We ran HSE06 on neutral V_Mn in Co4 In1 Mn1 [F-43m, No. 216] (24-atom cell) and found that its DOS within ~0.4 eV of E_F is 0.327 states/eV per atom, its spin polarization near the Fermi level is -24.29 %, its total magnetization of the cell is 41.07 Bohr magnetons and its largest local spin magnetic moment μ_spin is 4.108 Bohr magnetons.
When Ag9 Ga2 Sn1 [P4/mmm, No. 123] is calculated with r²SCAN (remark: doubtful), the DOS within ~0.4 eV of E_F is 0.325 states/eV per atom.
When Ge2 Nb1 Ru3 [P4/mmm, No. 123] is calculated with HSEsol, the DOS within ~0.4 eV of E_F is 0.452 states/eV per atom.
When SrAu2Ag2 [I4/mmm] is calculated with PBEsol, the DOS within ~0.4 eV of E_F is 0.340 states/eV per atom.
We ran r²SCAN on neutral V_Nb in Nb1 W3 [P42/mmc, No. 131] (32-atom cell) and found that its DOS within ~0.4 eV of E_F is 0.625 states/eV per atom.
When neutral Vac_V (15-fold site) in C1 V3 [Pmmn, No. 59] (32-atom cell) is calculated with r²SCAN, the DOS within ~0.4 eV of E_F is 0.655 states/eV per atom.
When a neutral Mg-on-Zr antisite in Mg3Zr [P4/mmm] (32-atom cell) is calculated with PBEsol, the DOS within ~0.4 eV of E_F is 0.602 states/eV per atom.
When Li_Pb in O2 Pb1 [Pnma, No. 62] (1 in 8) is calculated with r²SCAN+SOC, the DOS within ~0.4 eV of E_F is 0.905 states/eV per atom.
When Al1 Cu2 Ir1 Sc4 [R-3m, No. 166] is calculated with GAM, the DOS within ~0.4 eV of E_F is 0.686 states/eV per atom.
We ran HSE06 on Hf2TiNbSi8 [Pm] and found that its DOS within ~0.4 eV of E_F is 0.278 states/eV per atom.
We ran r²SCAN on a neutral Mn vacancy in a sheet of MnAsS4 (36-atom cell) and found that its DOS within ~0.4 eV of E_F is 0.314 states/eV per atom, its spin polarization near the Fermi level is -9.68 %, its total magnetization of the cell is 12.3 Bohr magnetons and its largest local spin magnetic moment μ_spin is 2.879 Bohr magnetons.
We ran SCAN+rVV10 on a neutral Si vacancy in PtAl4Si [P4/mmm] (24-atom cell) and found that its DOS within ~0.4 eV of E_F is 0.288 states/eV per atom.
We ran SG4 on Ni1 Pt1 Zr2 [Pmc21, No. 26] and found that its DOS within ~0.4 eV of E_F is 0.830 states/eV per atom.
We ran r²SCAN on a neutral vanadium-on-Pt antisite defect (site 1 of 5) in Pt14 Ta1 V1 [P4/mmm, No. 123] (32-atom cell) and found that its DOS within ~0.4 eV of E_F is 0.931 states/eV per atom, its spin polarization near the Fermi level is 19.81 % and its largest local spin magnetic moment μ_spin is 1.716 Bohr magnetons.
When Ag1 Ca8 Cu1 Pd6 [Fmm2, No. 42] is calculated with LDA, the DOS within ~0.4 eV of E_F is 0.368 states/eV per atom.
We ran LDA (VWN) on Mg_Al in B20 PtAl [P213, No. 198] (25% Mg) and found that its DOS within ~0.4 eV of E_F is 0.363 states/eV per atom.
We ran r²SCAN on Ti_Ni in Ni3 Si1 [Pm-3m, No. 221] (1 in 24) and found that its DOS within ~0.4 eV of E_F is 0.573 states/eV per atom.
We ran r²SCAN+D3(BJ)-ATM on B_C (next to 2 Hf, 3 Ta and 1 V) in C4 Hf1 Ta4 V1 [P2/m, No. 10] (1 in 16) and found that its DOS within ~0.4 eV of E_F is 0.296 states/eV per atom.
We ran HISS on Bi2 Hg1 Sn1 [Fm-3m, No. 225] and found that its DOS within ~0.4 eV of E_F is 0.558 states/eV per atom.
When Al3 Ge1 Pt4 Y2 [P-4m2, No. 115] is calculated with HSE06, the DOS within ~0.4 eV of E_F is 0.338 states/eV per atom.
When Pt_Mo in Mo1 N1 Ta1 [P4/nmm, No. 129] (1 in 8) is calculated with TASK, the DOS within ~0.4 eV of E_F is 0.329 states/eV per atom.
We ran MS0 on Co1 Si1 Ta1 [Pnma, No. 62] and found that its DOS within ~0.4 eV of E_F is 0.363 states/eV per atom.
When Ni7 Sc1 [P-6m2, No. 187] is calculated with rMS-RPBEl, the DOS within ~0.4 eV of E_F is 1.102 states/eV per atom, the spin polarization near the Fermi level is -55.35 % and the largest local spin magnetic moment μ_spin is 0.484 Bohr magnetons.
When As substituting for Al in gamma-TiAl [P4/mmm] (4.17% As) is calculated with vdW-DF-C09, the DOS within ~0.4 eV of E_F is 0.861 states/eV per atom.